Calculated properties

Within SCAN+rVV10, the (11-20) surface of LiBaAlF6 in P312 (7.7 Å film) is found to have an electron affinity (EA) of 1.4 eV. A P substitutional on As in ordered In₀.₇₅Al₀.₂₅As₀.₂₅Sb₀.₇₅ in No. 156 (1 in 4) was studied in DFT-HSE06, where its mean density of states in a window of roughly ±0.4 eV centred on E_F equals 0.037 states/eV per atom. Within DFT (LDA), a two-dimensional (2D) nanosheet of BrRhTe in No. 156 (4 layers) (remark: doubtful) is found to have a work function of 4.1 eV. Neutral interstitial C in Pt₇Ru₅ in No. 8 (36-atom cell, Pt-rich) was studied in OFR2 (remark: doubtful: it includes the strain energy of another functional's geometry), where its formation enthalpy equals 1.5 eV. Within DFT-HSE06, a (0 0 1) slab of ScSi in No. 62 (7.9 Å film) (remark: doubtful: it includes the strain energy of another functional's geometry) is found to have a surface energy σ of 1.9 J/m2. Within DFT-r2SCAN, a (112̄0) slab of LaNiSi₂ in No. 166 (7.8 Å film) is found to have a surface energy σ of 1.2 J/m2. Within HISS, CoFe₆MnNi₆Pt₂ in No. 8 is found to have a mean density of states in a window of roughly ±0.4 eV centred on E_F of 0.223 states/eV per atom, a spin polarization near E_F of -22.99 % and a largest local magnetic moment (spin contribution) of 4.028 Bohr magnetons. V substituting for Cr in Ag2Cr2O7 in C2/m (1 in 6) was studied in r²SCAN+rVV10, where its energy of substitution equals -1.2 eV. Within HLE17, a two-dimensional (2D) nanosheet of HfS₄Sn in No. 15 (1 layer) is found to have an average electron effective mass of 0.56 m_0. A S substitutional on Cl in Cl₂H₄MnO₂ in No. 12 (1 in 8) was studied in DFT-HSE06 (remark: not the ground state), where its calculated max. energy gap near E_F equals 2.047 eV, its calculated HOMO-LUMO gap equals 1.360 eV, its total magnetic moment per cell equals 19 Bohr magnetons and its largest local magnetic moment (spin contribution) equals 4.590 Bohr magnetons. A neutral Al interstitial in Ag3Al4 in R3 (28-atom cell) was studied in vdW-DF2, where its mean density of states in a window of roughly ±0.4 eV centred on E_F equals 0.326 states/eV per atom. C₄GaTi₈ in No. 87 was studied in MACE-MPA-0 (machine-learned potential), where its elastic modulus C11 equals 116.7 GPa, its elastic modulus C12 equals 218.1 GPa, its elastic modulus C13 equals 95.97 GPa, its elastic modulus C33 equals 300.4 GPa and its elastic modulus C44 equals 84.79 GPa. Within optPBE-vdW, a Ge substitutional on C (site 4 of 6) in AlC₃Ta₂Zr₂ in No. 156 (1 in 24) is found to have a mean density of states in a window of roughly ±0.4 eV centred on E_F of 0.362 states/eV per atom. NbV₅ in No. 10 was studied in DFT-r2SCAN, where its V/N equals 14 Å3/atom. A neutral H interstitial in CoTcCl6 in P-31m (24-atom cell) was studied in rVV10 (remark: doubtful), where its total magnetic moment per cell equals 1 Bohr magnetons. A Na substitutional on Ca in Ba₂BiCaO₆ in No. 148 (1 in 4) was studied in DFT-PBEsol, where its mean density of states in a window of roughly ±0.4 eV centred on E_F equals 0.890 states/eV per atom. BaCaY4O8 in F-43m was studied in AK13, where its hole effective mass (harmonic mean over directions) equals 1.981 m_0. A (110)-oriented slab of CuGd (about 12 Å thick, with Ag for the outermost Cu) was studied in DFT-HSE06, where its mean density of states in a window of roughly ±0.2 eV centred on E_F equals 0.758 states/eV per atom, its spin polarization near E_F equals 16.75 % and its largest local magnetic moment (spin contribution) equals 7.361 Bohr magnetons. The (010) surface of La2STe2 in Cmc21 (8.8 Å film) was studied in rev-vdW-DF2 (remark: doubtful: it includes the strain energy of another functional's geometry), where its surface energy σ equals 0.8 J/m2. Within PET-MAD-S 1.6 (machine-learned potential), CGePbSi₇ in No. 6 is found to have an E_form of 0.3 eV per atom. Within DFT-r2SCAN, OsRu₃Se₄Te₄ in No. 12 is found to have a ρ_calc of 8.683 g cm⁻³, a ⟨d_NN⟩ of 2.540 Å, a cell parameter a of 10.32 Å, a unit-cell parameter b of 7.861 Å, a c of 7.876 Å and an interaxial angle β in the conventional cell of 127.8 °. Within DFT-r2SCAN, Sc4Ru8Ga2AlIn in I4/mmm is found to have an E_form of -0.5 eV per atom. Within PBEsol+DMFT, the (11-20) surface of IrRhCoNi in R3m (3.9 Å film) is found to have a largest persistent d-electron local moment in the paramagnet of 1.367 Bohr magnetons, a max. d-shell μ_inst of 1.812 Bohr magnetons and a mass enhancement factor of 2.810. The (10-10) surface of Hf3PtAl3Ge2 in P-62m (11.7 Å film) was studied in r²SCAN+SOC, where its mean density of states in a window of roughly ±0.2 eV centred on E_F equals 0.449 states/eV per atom.